PBEsol ΔSCF on r2SCAN+rVV10 geometries gives a surface N atom (bonded to 5 Ti, and to B of the adsorbate; level with the adsorbate-free surface's top heavy atom) beside the adsorbed product of the step BCl3 → BCl2* + Cl* on bare TiN(100) (coverage 0.86 per nm²) (remark: its lab check passed, but had no case like this; the product may have lower forms) a N 1s core-level binding energy (CLBE, Fermi-level reference, aligned to one measured peak) of 397.73 eV and a ΔBE(N 1s) vs. the substrate peak of 0.29 eV.
RPBE on r2SCAN geometries predicts that Sc migration by the vacancy mechanism in CoSi2 (space group Fm-3m) (starting from Sc on Co's site and a vacancy of Co, whose lowest pair has Sc moved to Si's site) (remark: the same calculation in r2SCAN missed its lab check) has an extrinsic diffusion activation energy (fixed vacancy concentration) of 0.61 eV.
HSE06 hybrid DFT predicts that Zr_Hf-O_i in orthorhombic HfO2 (space group Pca2_1) (charge +1, spin 1/2, about C1 symmetry, nucleus: O with 1 O at 1.31 Å, 1 Hf at 2.14 Å and 1 Zr at 2.20 Å, part of the defect and with the most spin) (remark: this charge is never the stable one; the electron may be partly the host's own) has a ¹⁷O HFC principal value Aii (lowest in magnitude) of 43.7 MHz, an oxygen-17 hyperfine interaction tensor eigenvalue with the middle absolute value of 46.6 MHz, a ¹⁷O HFC principal value Aii (greatest in magnitude) of -224 MHz and a core contribution to the ¹⁷O Fermi contact term of 75.1 MHz.
DD-RSH-CAM predicts that interstitial Pd in Pb2ZrTiO6 (space group R3m) (remark: a lower state may be missing; less sure for a partly filled d or f shell; this method missed its lab check) has an E(+/0) - E_VBM of 3.11 eV and an E_CBM - E(+/0) of 1.31 eV.
harmonic transition-state theory on RPBE//rev-vdW-DF2 predicts that the reaction Ru(C6H6)(tmm)* → Ru(cyclo[CCHCHCHCHCH])(tmm)* + H* on Ru(0001) (tmm: trimethylenemethane) (remark: an adsorbate's ring lies on the surface, and has nearly left its metal) has a log10 of the site-normalized backward rate constant in s⁻¹ at unit coverages, 300 °C of -10.5.
optB88-vdW//rev-vdW-DF2 gives MoO2I2(ads) → MoO2I(ads) + I(ads) on Mo(321) at an I precoverage of 5.4 nm⁻² (surface cell area 1.11 nm²) (remark: the same calculation in rev-vdW-DF2 missed its lab check on clean surfaces' barriers; the saddle has no imaginary mode on a rigid slab; the layer rearranges into a higher form than its reference, and a lower one may exist) a transition-state energy referenced to the vapour-phase reactant of -2.39 eV and a transition-state energy relative to that on the clean surface, both referenced to the gas phase of 4.31 eV.
RPBE ΔSCF on r2SCAN+rVV10 geometries predicts that a Cl atom (bonded to 3 Pt of the surface) of the adsorbed product of the step SiCl4 → SiCl3* + Cl* on bare Pt(111) (coverage 0.94 per nm²) (remark: not checked against measurements; the program warned about the relaxation's electronic state; the product may have lower forms) has a BE(Cl 2p3/2) + Φ(adsorbate-free surface) − BE(Cl 2p3/2, Cl bonded to Si in SiCl4 gas) of -2.56 eV.
r2SCAN+rVV10//rev-vdW-DF2 gives the reaction Sc(Me-amd)Cp2* → Sc(CH3NC(CH3)NCH2)Cp2* + H* on Al/Sc-terminated Al3Sc(111) precovered with 2.5 CH3CH(CH2)CH3 per nm² (2.03 nm² cell, Me-amd: N,N'-dimethylacetamidinate) (remark: the same calculation in rev-vdW-DF2 missed its lab check on clean surfaces' barriers; any barrier to entering the layer is left out) a transition-state energy referenced to the vapour-phase reactant of 0.06 eV.
DD-r2SCAN predicts that the Mn_Al defect in AlAs (lowest-energy configuration for each charge state) (remark: not checked against measurements) has a relaxation volume for q = -1, EF at the VBM of 5.5 Å³, a relaxation volume ΔV_rel of the -1 charge state, Fermi energy at the conduction band edge of 8.5 Å³, a gradient of formation energy against tensile biaxial strain, (001) plane, charge -1, p-type limit (EF at VBM) of -28 meV/% and a ∂E_form/∂ε for [110] uniaxial loading with free lateral relaxation, tensile strain positive, charge -1, Fermi energy at the VBM of -14 meV/%.
RPBE predicts that a single Ir adatom at a B step (with a triangular microfacet) of fcc Co(111) (remark: the adatom is metastable, as it's lower once it enters or rearranges the surface) has a total-energy difference, adatom at the base of the step minus adatom on the terrace of -0.709 eV.
BEEF-vdW on rescaled rev-vdW-DF2 geometries gives sulfur interstitial in the subsurface region of Pd(111) (S areal density 1.7 nm⁻², energetically preferred site in the top 2.15 Å of the solid) (remark: the same calculation in rev-vdW-DF2 missed its lab check on pure metals; a host atom moved far off its site) a sulfur absorption energy from H2S gas with release of H2 gas (positive = endothermic) of -0.55 eV and an energy with respect to surface-adsorbed S of 1.03 eV.
r2SCAN+rVV10 predicts that the reaction Sb(CH3)3(g) → Sb(CH3)2* + CH3* (dissociative adsorption) at the two atoms of one dimer (bare As and bare As) on clean GaAs(001)-β2(2×4) (the dimer is a top one, 2.55 nm² cell) (remark: the adsorbed state is at another site) has a zero-point vibrational contribution to the activation energy out of the adsorbed precursor state of -0.10 eV and a ZPE correction to the adsorption energy of the unreacted adsorbed state of 0.05 eV.